Relaxed structures from a DFT study of one HF molecule in amorphous SiOₓ with x = 1.75 (modelled as Si40O70)

They can include metastable forms, forms that only their symmetry keeps from distorting, and reference structures, such as a clean host or a free molecule. Many lattices were held, and may come from another functional. Learned potentials proposed many of the starting structures, and made any amorphous part.

A cell of the film with one added HF (1 F, 1 H, 70 O and 40 Si atoms), relaxed in r2SCAN+rVV10:
112
Lattice="11.5851 -0.0568 -0.227 -0.0569 11.7447 0.1426 -0.2268 0.1419 12.2614" pbc="T T T"
Si 6.379 4.815 0.001
O 3.605 4.361 0.393
Si 9.364 4.518 0.363
O 2.727 6.894 0.437
Si 2.477 8.485 0.38
O 10.229 5.853 0.639
O 7.318 7.955 0.554
Si 2.372 5.34 0.688
O 5.034 11.335 0.739
O 10.832 8.406 0.758
O 3.891 1.832 1.077
O 6.055 5.217 1.539
Si 10.457 7.116 1.636
Si 4.363 0.45 1.772
O 9.011 3.798 1.76
O 2.055 9.006 1.859
Si 7.564 7.832 2.147
O 1.94 5.124 2.22
O 9.111 7.438 2.465
O 3.047 11.352 2.522
Si 6.312 6.079 2.884
O 0.031 6.799 2.929
O 7.197 9.252 2.862
O 5.311 0.806 3.038
Si 2.774 9.84 3.029
O 11.326 4.132 3.052
Si 9.802 3.574 3.152
Si 0.795 5.412 3.306
O 4.217 9.111 3.316
O 9.926 1.967 3.384
O 4.854 6.5 3.534
O 7.166 5.344 4.043
Si 4.558 7.876 4.324
O 1.92 9.736 4.41
Si 7 9.449 4.451
Si 5.719 0.537 4.581
Si 8.444 4.57 4.745
O 9.606 11.406 4.746
Si 10.137 1.19 4.781
O 1.468 5.53 4.764
O 6.536 10.931 4.771
O 6.611 1.758 5.132
O 5.962 8.325 5.056
O 8.374 9.143 5.226
O 0.106 1.265 5.426
O 3.377 7.78 5.41
O 4.443 0.275 5.536
Si 7.753 2.668 5.843
Si 2.301 8.947 5.799
O 9.204 1.894 5.916
Si 9.243 10.332 5.89
O 1.759 3.23 6.065
Si 1.319 4.789 6.196
H 6.657 7.333 6.207
O 11.331 4.756 6.393
Si 1.122 1.82 6.542
Si 9.845 5.457 6.467
O 10.179 7.055 6.479
O 1.049 8.22 6.499
O 10.588 9.697 6.466
O 2.28 0.757 6.848
F 7.03 6.694 6.813
O 3.019 10.004 6.797
Si 11.157 8.265 6.928
O 8.372 11.059 7.038
Si 3.523 11.544 6.986
O 2.325 5.498 7.247
O 7.279 3.031 7.35
O 9.126 4.928 7.84
O 0.271 2.032 7.892
O 6.405 0.074 8.433
O 7.016 9.285 8.446
Si 7.599 10.81 8.42
Si 7.928 4.015 8.47
O 11.212 8.293 8.537
Si 3.035 5.509 8.703
O 4.439 6.325 8.727
Si 4.827 0.148 8.842
O 6.738 4.923 9.067
O 3.372 3.995 9.164
O 4.508 1.68 9.267
Si 0.501 2.467 9.416
O 0.422 4.076 9.523
O 8.773 7.621 9.526
O 8.535 3.038 9.604
Si 5.855 6.199 9.553
Si 7.216 8.137 9.617
O 8.676 11.043 9.601
O 1.963 6.161 9.746
Si 10.363 7.749 9.816
O 1.934 1.929 9.948
Si 3.418 2.615 10.014
O 10.888 1.797 10.056
O 10.911 6.246 10.091
O 4.506 10.987 10.323
Si 0.659 5.415 10.385
Si 9.535 2.407 10.69
O 5.454 5.901 11.132
Si 9.014 11.284 11.172
O 8.897 1.102 11.415
O 10.496 10.675 11.46
Si 11.015 9.129 11.555
O 9.932 3.596 11.713
O 1.051 9.077 11.654
Si 6.851 9.255 11.682
Si 4.794 10.352 11.809
O 0.957 5.062 11.933
O 7.735 5.058 11.942
O 7.942 10.437 12.029
O 5.636 3.415 12.126
O 3.607 9.306 12.131
Si 4.032 3.083 12.207

A cell of the film with one added HF (1 F, 1 H, 70 O and 40 Si atoms), relaxed in r2SCAN+rVV10:
112
Lattice="11.5851 -0.0568 -0.227 -0.0569 11.7447 0.1426 -0.2268 0.1419 12.2614" pbc="T T T"
Si 4.266 2.955 -0.046
Si 6.403 4.809 0.015
O 3.63 4.394 0.382
Si 9.382 4.51 0.359
O 2.642 6.909 0.42
Si 2.45 8.505 0.365
O 10.248 5.842 0.648
O 7.362 7.951 0.568
Si 2.365 5.335 0.678
O 10.894 8.377 0.743
O 5 11.334 0.76
O 3.888 1.853 1.09
O 6.102 5.221 1.551
Si 10.491 7.105 1.639
O 9.025 3.777 1.749
Si 4.339 0.463 1.79
O 1.993 9.061 1.812
O 1.955 5.106 2.212
Si 7.602 7.841 2.168
O 9.155 7.451 2.47
O 3.012 11.374 2.528
Si 6.335 6.093 2.896
O 0.063 6.785 2.93
O 7.236 9.26 2.87
O 11.34 4.116 3.041
Si 2.732 9.853 3.007
O 5.288 0.811 3.053
Si 9.817 3.556 3.141
O 4.16 9.094 3.246
Si 0.815 5.391 3.305
O 9.931 1.952 3.383
O 4.866 6.513 3.502
O 7.175 5.348 4.064
Si 4.546 7.892 4.289
O 1.882 9.733 4.388
Si 6.992 9.446 4.463
Si 5.731 0.538 4.588
Si 8.462 4.56 4.73
O 6.582 10.958 4.748
Si 10.146 1.178 4.784
O 1.484 5.5 4.764
O 9.617 11.394 4.758
O 5.906 8.383 5.02
O 6.617 1.774 5.122
O 8.363 9.136 5.249
O 3.338 7.758 5.344
O 0.115 1.267 5.418
O 4.478 0.265 5.565
Si 7.766 2.665 5.836
Si 2.293 8.937 5.769
O 9.214 1.889 5.918
Si 9.232 10.326 5.902
O 1.779 3.213 6.077
Si 1.337 4.769 6.2
O 11.347 4.743 6.397
Si 9.87 5.453 6.445
Si 1.14 1.797 6.539
O 10.186 7.052 6.457
O 1.046 8.223 6.495
O 10.574 9.695 6.496
O 3.055 9.974 6.745
O 2.291 0.729 6.821
Si 11.16 8.264 6.928
O 8.367 11.069 7.046
Si 3.529 11.511 6.99
O 7.291 3.043 7.342
O 2.333 5.49 7.252
O 9.11 4.968 7.817
O 0.292 2.013 7.891
O 6.393 0.082 8.429
Si 7.586 10.82 8.422
Si 7.927 4.037 8.456
O 11.203 8.246 8.539
O 7.016 9.289 8.462
Si 3.026 5.505 8.715
Si 4.811 0.129 8.85
O 4.422 6.339 8.757
O 6.732 4.974 9.006
O 3.377 3.996 9.177
O 4.476 1.66 9.276
Si 0.492 2.456 9.413
F 1.702 10.614 9.41
O 0.385 4.069 9.507
O 8.753 7.611 9.544
O 8.527 3.081 9.608
Si 5.842 6.216 9.571
Si 7.204 8.16 9.648
O 8.659 11.048 9.61
O 1.938 6.15 9.748
Si 10.346 7.729 9.818
O 10.861 1.786 10.03
O 1.916 1.96 9.994
Si 3.41 2.614 10.03
O 10.897 6.235 10.131
H 1.548 10.046 10.154
O 4.558 10.975 10.345
Si 0.64 5.391 10.387
Si 9.528 2.418 10.679
O 5.474 5.894 11.145
Si 8.992 11.301 11.177
O 8.878 1.121 11.408
Si 10.994 9.136 11.54
O 10.472 10.677 11.47
O 1.054 9.143 11.586
O 9.952 3.596 11.703
Si 6.85 9.262 11.721
Si 4.793 10.349 11.836
O 0.964 5.014 11.926
O 7.755 5.049 11.933
O 7.926 10.461 12.048
O 5.648 3.414 12.141
O 3.589 9.299 12.111

A cell of the film with one added HF (1 F, 1 H, 70 O and 40 Si atoms), relaxed in r2SCAN+rVV10:
112
Lattice="11.5851 -0.0568 -0.227 -0.0569 11.7447 0.1426 -0.2268 0.1419 12.2614" pbc="T T T"
Si 6.405 4.807 0.006
Si 9.386 4.509 0.35
O 3.628 4.377 0.396
Si 2.454 8.487 0.38
O 2.693 6.895 0.459
O 10.258 5.836 0.636
O 7.352 7.95 0.556
Si 2.374 5.331 0.697
O 10.816 8.401 0.749
O 5.021 11.331 0.742
O 3.897 1.839 1.073
O 6.107 5.194 1.557
Si 10.477 7.104 1.628
O 9.018 3.788 1.744
Si 4.356 0.454 1.772
O 2.01 9.037 1.84
O 1.95 5.092 2.229
Si 7.598 7.833 2.151
O 9.132 7.394 2.473
O 3.033 11.365 2.517
Si 6.314 6.098 2.878
O 0.065 6.803 2.909
O 7.247 9.251 2.859
O 5.303 0.811 3.037
Si 2.75 9.85 3.014
Si 9.805 3.568 3.135
O 11.319 4.145 3.061
Si 0.807 5.411 3.309
O 4.182 9.101 3.272
O 9.93 1.967 3.381
O 4.856 6.515 3.511
O 7.111 5.35 4.112
Si 4.556 7.897 4.315
O 1.902 9.753 4.4
Si 7.009 9.441 4.452
Si 5.737 0.529 4.572
Si 8.455 4.555 4.736
O 6.59 10.951 4.732
Si 10.154 1.192 4.78
O 1.465 5.537 4.771
O 9.636 11.405 4.757
O 5.939 8.367 5.017
O 6.615 1.763 5.126
O 8.387 9.143 5.229
O 0.125 1.289 5.413
O 3.355 7.787 5.379
O 4.475 0.239 5.539
H 6.133 5.499 5.474
Si 7.759 2.657 5.847
Si 2.288 8.952 5.782
O 9.218 1.899 5.912
Si 9.239 10.337 5.896
O 1.773 3.248 6.075
Si 1.326 4.802 6.207
F 5.737 5.549 6.337
O 11.332 4.76 6.403
Si 1.143 1.83 6.535
Si 9.852 5.463 6.454
O 10.165 7.062 6.453
O 1.031 8.226 6.479
O 10.573 9.706 6.51
O 2.306 0.77 6.827
O 3 10.002 6.792
Si 11.15 8.264 6.925
O 8.356 11.076 7.03
Si 3.532 11.532 6.98
O 2.313 5.522 7.263
O 7.296 3.015 7.357
O 9.08 4.976 7.813
O 0.289 2.027 7.887
O 6.4 0.066 8.447
O 7.029 9.278 8.447
Si 7.596 10.809 8.417
Si 7.914 4.028 8.464
O 11.213 8.243 8.533
Si 3.027 5.516 8.717
Si 4.82 0.137 8.848
O 4.415 6.35 8.786
O 6.725 4.932 9.066
O 3.368 3.995 9.158
O 4.502 1.671 9.273
Si 0.503 2.46 9.413
O 0.405 4.068 9.527
O 8.765 7.605 9.529
O 8.554 3.073 9.597
Si 5.843 6.204 9.571
Si 7.214 8.142 9.628
O 8.682 11.04 9.591
O 1.947 6.151 9.765
Si 10.357 7.731 9.819
O 10.883 1.781 10.037
O 1.934 1.933 9.958
Si 3.419 2.619 10.014
O 10.898 6.229 10.123
O 4.5 10.974 10.329
Si 0.649 5.399 10.401
Si 9.54 2.408 10.676
O 5.476 5.911 11.158
Si 9.004 11.288 11.163
O 8.886 1.109 11.396
Si 11.002 9.128 11.546
O 10.483 10.673 11.46
O 1.037 9.069 11.637
O 9.955 3.583 11.708
Si 6.846 9.254 11.695
Si 4.782 10.342 11.818
O 0.965 5.031 11.943
O 7.758 5.05 11.93
O 7.923 10.453 12.021
O 5.648 3.414 12.125
O 3.593 9.295 12.135
Si 4.041 3.092 12.206

A cell of the film with one added HF (1 F, 1 H, 70 O and 40 Si atoms), relaxed in r2SCAN+rVV10:
112
Lattice="11.5851 -0.0568 -0.227 -0.0569 11.7447 0.1426 -0.2268 0.1419 12.2614" pbc="T T T"
Si 4.249 2.933 -0.028
Si 6.383 4.792 0.015
Si 9.375 4.506 0.347
O 3.61 4.372 0.384
O 2.751 6.919 0.441
Si 2.458 8.503 0.384
O 10.224 5.848 0.631
O 7.322 7.964 0.569
Si 2.387 5.364 0.68
O 5.026 11.368 0.74
O 10.803 8.404 0.762
O 3.874 1.848 1.123
O 6.073 5.21 1.548
Si 10.446 7.108 1.637
O 9.047 3.757 1.735
Si 4.359 0.457 1.795
O 2.01 9.031 1.852
O 1.956 5.143 2.21
Si 7.56 7.833 2.166
O 9.103 7.411 2.477
O 3.054 11.345 2.542
Si 6.303 6.079 2.897
O 0.029 6.795 2.92
O 7.216 9.253 2.88
O 5.326 0.803 3.047
O 11.356 4.124 3.034
Si 2.759 9.829 3.032
Si 9.837 3.562 3.131
Si 0.811 5.419 3.296
O 4.182 9.065 3.285
O 9.952 1.963 3.398
O 4.842 6.475 3.537
O 7.175 5.335 4.045
Si 4.553 7.859 4.329
O 1.913 9.735 4.42
Si 6.986 9.42 4.475
Si 5.743 0.529 4.586
Si 8.474 4.573 4.708
O 9.578 11.408 4.742
Si 10.153 1.173 4.789
O 1.474 5.543 4.757
O 6.551 10.922 4.782
O 5.932 8.33 5.04
O 6.661 1.743 5.122
O 8.369 9.125 5.245
O 0.118 1.21 5.435
O 3.361 7.768 5.407
O 4.472 0.291 5.55
Si 7.795 2.667 5.808
Si 2.312 8.949 5.808
O 9.24 1.902 5.936
Si 9.233 10.325 5.884
O 1.745 3.212 5.996
Si 1.341 4.771 6.173
O 11.349 4.747 6.38
Si 9.88 5.463 6.431
O 10.597 9.707 6.441
Si 1.141 1.81 6.524
O 10.198 7.06 6.466
O 1.066 8.236 6.536
F 4.71 3.585 6.738
O 3.049 10.008 6.792
O 2.296 0.754 6.853
Si 11.162 8.283 6.928
O 8.381 11.056 7.047
Si 3.544 11.55 6.987
H 5.552 3.36 7.11
O 2.33 5.456 7.248
O 7.261 3.067 7.315
O 9.115 4.959 7.795
O 0.296 2.06 7.873
O 6.418 0.093 8.438
Si 7.941 4.043 8.45
Si 7.6 10.812 8.424
O 11.164 8.321 8.538
O 7.009 9.29 8.464
Si 3.033 5.5 8.702
O 4.434 6.328 8.733
Si 4.836 0.163 8.847
O 6.737 4.961 9.001
O 4.521 1.698 9.279
O 3.36 4.02 9.259
Si 0.512 2.473 9.403
O 0.424 4.079 9.536
O 8.743 7.608 9.544
O 8.54 3.053 9.567
Si 5.839 6.207 9.565
Si 7.197 8.157 9.649
O 8.678 11.036 9.606
O 1.946 6.188 9.713
Si 10.338 7.753 9.819
O 1.935 1.919 9.946
O 10.882 1.792 10.016
Si 3.415 2.608 10.042
O 10.898 6.25 10.07
O 4.52 11.001 10.328
Si 0.659 5.435 10.373
Si 9.541 2.413 10.659
O 5.466 5.873 11.134
Si 9.004 11.293 11.175
O 8.892 1.119 11.392
O 10.481 10.678 11.475
O 1.025 9.061 11.649
Si 10.992 9.128 11.561
O 9.945 3.607 11.671
Si 6.835 9.272 11.713
Si 4.781 10.376 11.823
O 7.736 5.027 11.936
O 0.965 5.106 11.925
O 7.92 10.465 12.037
O 5.63 3.396 12.147
O 3.574 9.353 12.136

A cell of the film with one added HF (1 F, 1 H, 70 O and 40 Si atoms), relaxed in r2SCAN+rVV10:
112
Lattice="11.5851 -0.0568 -0.227 -0.0569 11.7447 0.1426 -0.2268 0.1419 12.2614" pbc="T T T"
Si 4.258 2.946 -0.047
Si 6.39 4.802 0.024
O 3.617 4.377 0.394
Si 9.376 4.522 0.367
O 2.708 6.907 0.433
Si 2.444 8.497 0.389
O 10.243 5.856 0.641
O 7.369 7.97 0.57
Si 2.377 5.348 0.69
O 10.797 8.413 0.765
O 5.044 11.341 0.778
O 3.876 1.833 1.073
H 7.836 11.424 1.393
O 6.075 5.209 1.559
Si 10.462 7.114 1.646
Si 4.343 0.461 1.795
O 9.025 3.796 1.759
F 7.918 0.32 1.941
O 1.996 9.013 1.86
O 1.956 5.128 2.223
Si 7.58 7.824 2.173
O 9.12 7.401 2.494
O 3.017 11.348 2.502
Si 6.307 6.083 2.904
O 0.057 6.815 2.921
O 7.231 9.251 2.869
O 11.333 4.155 3.049
Si 2.743 9.839 3.021
O 5.237 0.841 3.084
Si 9.818 3.574 3.148
Si 0.811 5.425 3.307
O 4.176 9.093 3.274
O 9.969 1.979 3.396
O 4.844 6.503 3.527
O 7.159 5.346 4.067
Si 4.554 7.889 4.316
O 1.904 9.75 4.413
Si 6.992 9.447 4.462
Si 5.722 0.54 4.594
Si 8.45 4.563 4.732
Si 10.149 1.19 4.786
O 1.477 5.538 4.769
O 6.55 10.946 4.754
O 9.612 11.411 4.764
O 5.931 8.361 5.027
O 6.612 1.763 5.148
O 8.367 9.151 5.246
O 0.119 1.257 5.437
O 3.359 7.785 5.392
O 4.468 0.262 5.579
Si 7.763 2.667 5.843
Si 2.292 8.951 5.795
O 9.216 1.9 5.922
Si 9.234 10.34 5.901
O 1.767 3.236 6.067
Si 1.331 4.794 6.198
O 11.343 4.765 6.4
Si 9.859 5.465 6.447
Si 1.134 1.823 6.545
O 10.171 7.065 6.462
O 1.04 8.223 6.5
O 10.581 9.708 6.485
O 3.002 10.001 6.806
O 2.291 0.765 6.865
Si 11.15 8.273 6.928
Si 3.522 11.534 7.004
O 8.372 11.067 7.063
O 2.333 5.504 7.253
O 7.29 3.05 7.35
O 9.106 4.978 7.821
O 0.277 2.047 7.891
O 6.392 0.079 8.446
Si 7.577 10.809 8.427
Si 7.925 4.049 8.46
O 11.193 8.28 8.538
O 6.997 9.282 8.46
Si 3.027 5.521 8.716
O 4.427 6.35 8.761
Si 4.814 0.147 8.862
O 6.733 4.987 9.015
O 3.372 4.009 9.177
O 4.493 1.684 9.275
Si 0.494 2.481 9.415
O 0.404 4.089 9.526
O 8.754 7.623 9.541
O 8.529 3.096 9.611
Si 5.84 6.223 9.587
O 8.632 11.01 9.638
Si 7.209 8.168 9.656
O 1.946 6.171 9.75
Si 10.349 7.752 9.824
O 10.868 1.806 10.036
O 1.922 1.95 9.962
Si 3.411 2.626 10.025
O 10.899 6.253 10.115
Si 0.648 5.422 10.396
O 4.514 11 10.358
Si 9.53 2.436 10.682
O 5.464 5.893 11.156
Si 8.985 11.311 11.189
O 8.876 1.133 11.395
O 10.451 10.679 11.487
Si 10.987 9.136 11.565
O 9.949 3.609 11.71
O 1.022 9.088 11.654
Si 6.841 9.282 11.729
Si 4.774 10.363 11.847
O 0.963 5.057 11.938
O 7.743 5.053 11.946
O 5.638 3.408 12.135
O 7.881 10.532 12.105
O 3.574 9.332 12.154

A cell of the film with one added HF (1 F, 1 H, 70 O and 40 Si atoms), relaxed in r2SCAN+rVV10:
112
Lattice="11.5851 -0.0568 -0.227 -0.0569 11.7447 0.1426 -0.2268 0.1419 12.2614" pbc="T T T"
Si 4.256 2.929 -0.034
Si 6.393 4.785 0.019
O 3.605 4.358 0.386
Si 9.383 4.508 0.36
O 2.743 6.906 0.433
Si 2.464 8.492 0.362
O 10.236 5.853 0.631
O 7.315 7.952 0.571
Si 2.387 5.354 0.692
O 4.992 11.344 0.725
O 10.818 8.408 0.756
O 3.879 1.84 1.122
O 6.072 5.203 1.55
Si 10.459 7.114 1.633
Si 4.335 0.434 1.776
O 9.049 3.785 1.756
O 2.03 9.036 1.829
F 7.827 0.979 1.915
H 6.94 0.932 2.228
O 1.978 5.152 2.231
Si 7.568 7.827 2.167
O 9.115 7.418 2.471
O 3.049 11.344 2.573
Si 6.318 6.068 2.899
O 0.049 6.814 2.917
O 7.21 9.244 2.882
O 5.367 0.764 3.009
O 11.358 4.152 3.031
Si 2.757 9.813 3.032
Si 9.85 3.555 3.138
Si 0.818 5.433 3.304
O 4.185 9.06 3.29
O 10.039 1.966 3.393
O 4.856 6.47 3.542
O 7.18 5.317 4.047
Si 4.562 7.853 4.331
O 1.899 9.7 4.408
Si 6.995 9.409 4.479
Si 5.735 0.506 4.591
Si 8.47 4.54 4.717
O 9.605 11.386 4.729
Si 10.166 1.157 4.775
O 1.471 5.542 4.773
O 6.55 10.909 4.795
O 5.936 8.325 5.048
O 6.619 1.742 5.117
O 8.381 9.117 5.242
O 3.368 7.754 5.407
O 4.429 0.271 5.504
O 0.125 1.188 5.463
Si 7.776 2.644 5.824
Si 2.302 8.923 5.8
O 9.221 1.867 5.901
Si 9.252 10.314 5.877
O 1.754 3.21 6.021
Si 1.329 4.769 6.188
O 11.343 4.735 6.398
Si 9.865 5.443 6.441
O 10.61 9.686 6.437
Si 1.139 1.805 6.544
O 10.189 7.042 6.457
O 1.064 8.199 6.529
O 3.023 9.998 6.779
O 2.311 0.765 6.878
Si 11.159 8.256 6.923
O 8.4 11.039 7.043
Si 3.536 11.532 6.975
O 7.298 3.02 7.33
O 2.333 5.454 7.256
O 9.105 4.955 7.809
O 0.297 2.055 7.892
O 6.424 0.078 8.413
Si 7.928 4.019 8.447
Si 7.612 10.8 8.417
O 11.172 8.289 8.532
O 7.015 9.279 8.46
Si 3.029 5.493 8.717
O 4.428 6.321 8.743
Si 4.847 0.142 8.827
O 6.729 4.951 8.996
O 3.378 3.988 9.201
O 4.506 1.669 9.265
Si 0.506 2.468 9.423
O 0.423 4.075 9.547
O 8.748 7.598 9.541
O 8.534 3.067 9.597
Si 5.843 6.194 9.567
Si 7.202 8.145 9.645
O 8.677 11.028 9.608
O 1.953 6.16 9.747
Si 10.341 7.745 9.82
O 10.876 1.792 10.033
O 1.932 1.922 9.968
Si 3.42 2.596 10.031
O 10.902 6.246 10.095
O 4.533 10.976 10.305
Si 0.652 5.42 10.399
Si 9.532 2.412 10.677
O 5.467 5.86 11.137
Si 9.005 11.29 11.179
O 8.883 1.111 11.389
O 10.489 10.681 11.468
O 1.031 9.059 11.634
Si 10.996 9.132 11.553
O 9.95 3.598 11.695
Si 6.846 9.258 11.709
Si 4.787 10.351 11.8
O 7.744 5.031 11.945
O 0.958 5.084 11.95
O 7.935 10.44 12.036
O 3.585 9.319 12.101
O 5.636 3.389 12.153

A cell of the film with one added HF (1 F, 1 H, 70 O and 40 Si atoms), relaxed in r2SCAN+rVV10:
112
Lattice="11.761 0.0238 -0.1017 0.0239 11.9247 -0.0263 -0.1014 -0.0263 11.8076" pbc="T T T"
Si 3.41 4.858 0.156
Si 7.545 3.266 0.281
Si 5.551 5.675 0.467
O 6.403 4.313 0.681
F 3.916 8.332 0.657
Si 1.803 10.818 0.706
O 10.614 0.649 0.799
Si 0.476 0.854 0.934
O 9.852 7.327 1.049
Si 9.687 11.266 1.006
O 11.027 3.817 1.177
O 7.916 2.322 1.53
O 1.404 7.401 1.463
O 2.659 5.097 1.584
H 3.9 8.504 1.602
O 5.706 6.518 1.845
O 10.61 10.205 1.798
O 8.354 11.661 1.824
Si 1.558 6.021 2.336
O 0.881 1.463 2.37
Si 11.434 4.687 2.517
Si 7.901 1.107 2.59
Si 9.611 7.126 2.647
Si 2.268 10.152 2.898
O 10.219 5.662 3.035
O 8.034 7.147 2.978
O 3.546 9.094 3.09
O 6.395 0.981 3.184
Si 6.515 6.669 3.223
Si 11.006 9.783 3.312
O 10.311 8.327 3.521
O 0.862 9.589 3.535
O 2.694 11.46 3.727
O 8.999 1.31 3.775
Si 0.432 1.971 3.84
O 0.017 3.551 3.769
O 2.078 6.451 3.815
O 6.528 5.238 3.987
O 5.716 7.813 4.057
O 10.522 11.021 4.277
Si 4.459 8.748 4.426
Si 10.35 0.742 4.503
Si 5.9 1.271 4.702
O 1.773 1.785 4.753
Si 2.779 0.538 5.004
O 4.3 1.127 4.965
O 6.403 2.768 5.052
O 4.94 10.131 5.094
Si 5.989 4.32 5.196
O 4.365 4.373 5.272
Si 2.38 6.79 5.371
O 3.471 8.003 5.457
O 6.627 0.134 5.623
O 10.227 1.128 6.083
O 1.024 7.273 6.126
Si 5.765 10.875 6.271
O 2.324 11.645 6.305
Si 3.362 4.994 6.409
O 6.607 4.931 6.571
O 2.177 4.024 6.894
O 6.577 9.747 7.057
O 0.791 2.02 7.27
O 4.813 11.608 7.343
Si 11.192 1.207 7.392
O 1.478 9.434 7.535
Si 0.869 7.942 7.592
Si 1.547 11.038 7.609
O 0.022 11.59 7.665
O 3.488 1.925 7.825
O 4.273 5.148 7.76
Si 2.08 2.76 7.874
O 11.067 7.945 7.886
Si 5.877 5.266 7.975
O 8.481 8.508 8.152
Si 4.74 0.989 8.303
O 6.116 1.819 8.269
O 6.104 6.768 8.479
Si 7.249 9.502 8.497
O 8.543 2.706 8.667
O 1.683 7.052 8.673
Si 9.929 8.519 8.857
O 2.266 11.442 9.008
O 6.41 4.259 9.119
O 7.835 10.903 9.09
Si 9.947 2.061 9.186
Si 7.024 2.764 9.217
O 10.308 10.053 9.248
O 1.77 3.08 9.428
O 6.249 8.962 9.655
O 4.559 0.446 9.819
Si 5.531 7.52 9.806
O 3.925 7.708 9.798
Si 9.222 11.058 9.913
O 9.644 0.665 9.959
Si 2.441 7.109 10.118
O 9.713 7.678 10.216
Si 3.029 0.195 10.3
O 10.598 3.086 10.273
O 2.586 5.597 10.718
Si 2.169 2.276 10.794
O 7.001 2.351 10.793
O 10.864 5.557 11.12
O 5.977 6.635 11.088
O 9.076 10.583 11.446
Si 10.304 4.099 11.504
Si 10.585 7.127 11.457
O 0.82 1.938 11.642
O 3.18 3.234 11.642
O 3.012 11.168 11.589
O 8.704 4.154 11.681
Si 0.961 7.957 11.749
O 0.897 9.588 11.771

A cell of the film with one added HF (1 F, 1 H, 70 O and 40 Si atoms), relaxed in r2SCAN+rVV10:
112
Lattice="11.761 0.0238 -0.1017 0.0239 11.9247 -0.0263 -0.1014 -0.0263 11.8076" pbc="T T T"
O 0.987 9.609 -0.012
Si 3.434 4.846 0.141
Si 7.552 3.27 0.284
Si 5.574 5.686 0.459
O 6.443 4.349 0.689
Si 1.806 10.817 0.724
O 10.619 0.645 0.797
Si 0.48 0.856 0.943
O 9.857 7.321 1.05
Si 9.685 11.267 1.003
O 11.042 3.825 1.172
O 1.529 7.362 1.412
O 7.918 2.325 1.529
O 2.713 5.025 1.625
O 5.666 6.561 1.82
O 10.599 10.2 1.793
O 8.351 11.666 1.814
Si 1.599 6.011 2.334
O 0.874 1.473 2.377
Si 11.448 4.695 2.51
Si 7.895 1.108 2.588
H 3.597 3.749 2.566
Si 9.601 7.123 2.648
F 4.256 3.09 2.727
Si 2.275 10.136 2.905
O 10.242 5.672 3.035
O 8.021 7.112 2.952
O 3.519 9.101 3.128
O 6.396 0.969 3.181
Si 6.485 6.686 3.206
Si 10.999 9.783 3.307
O 10.284 8.333 3.52
O 0.85 9.566 3.513
O 2.642 11.477 3.717
O 9.002 1.314 3.765
Si 0.434 1.98 3.849
O 0.04 3.569 3.766
O 2.1 6.427 3.819
O 6.461 5.251 3.959
O 5.731 7.846 4.048
O 10.528 11.027 4.27
Si 4.453 8.759 4.418
Si 10.348 0.747 4.498
Si 5.882 1.28 4.688
O 1.772 1.802 4.764
Si 2.77 0.541 4.997
O 4.293 1.105 4.98
O 6.383 2.778 5.042
O 4.932 10.136 5.108
Si 5.944 4.322 5.169
O 4.323 4.366 5.29
Si 2.396 6.788 5.377
O 3.509 7.972 5.471
O 6.62 0.153 5.621
O 10.217 1.123 6.081
O 1.033 7.286 6.116
Si 5.767 10.888 6.266
O 2.318 11.649 6.303
Si 3.337 4.988 6.434
O 6.568 4.951 6.542
O 2.144 4.028 6.918
O 6.601 9.762 7.042
O 0.784 2.004 7.272
Si 11.183 1.195 7.388
O 4.821 11.604 7.357
O 1.488 9.437 7.538
Si 0.887 7.944 7.586
Si 1.544 11.043 7.604
O 0.012 11.578 7.659
O 3.48 1.924 7.827
O 4.252 5.126 7.786
Si 2.068 2.749 7.878
O 11.091 7.932 7.905
Si 5.86 5.268 7.958
O 8.497 8.506 8.15
Si 4.736 0.991 8.305
O 6.104 1.834 8.277
O 6.059 6.779 8.461
Si 7.267 9.511 8.48
O 8.542 2.698 8.677
O 1.732 7.059 8.656
Si 9.943 8.516 8.859
O 2.257 11.448 9.007
O 6.432 4.281 9.101
O 7.855 10.907 9.08
Si 9.95 2.055 9.185
Si 7.021 2.776 9.217
O 10.323 10.048 9.252
O 1.757 3.063 9.433
O 6.262 8.969 9.638
O 4.552 0.447 9.823
Si 5.542 7.533 9.803
O 3.935 7.741 9.903
Si 9.236 11.056 9.913
O 9.658 0.663 9.967
Si 2.44 7.122 10.121
O 9.724 7.678 10.221
Si 3.026 0.18 10.303
O 10.616 3.082 10.262
Si 2.168 2.263 10.796
O 6.982 2.372 10.795
O 2.564 5.618 10.754
O 10.876 5.553 11.112
O 6.002 6.649 11.082
O 9.077 10.58 11.443
Si 10.319 4.091 11.496
Si 10.586 7.117 11.462
O 3.197 3.234 11.611
O 3.011 11.128 11.577
O 0.828 1.95 11.662
O 8.721 4.14 11.67
Si 0.958 7.958 11.749
